Crystal, Space group, Functional, Calculated Eg [eV]
Be6C2N, "P-3m1, #164", r²SCAN, 0.00
La3Pt4Si4, Immm, r²SCAN, 0.00